First-principles data

Formula & Space group & experimental value & Theory & Remark & Result \\
\hline
magnetoplumbite (lead hexaferrite) & - & - & RPBE & - & spin moment of Fe 3.64 μB; spin moment of O 0.41 μB \\
iron(II) pyroborate & P-1, #2 & - & BLYP & - & spin moment of Fe 3.36 μB \\
filled skutterudite PrFe₄P₁₂ & - & - & vdW-DF3-opt2 & 4f moments left out & spin moment of Fe 0.00 μB \\
diiron arsenide & P4/nmm, #129 & ordered moment = 1.28 μB (Cu2Sb type, for Fe, M(I) site) & HSE06+D3 & - & spin moment of Fe 3.09 μB \\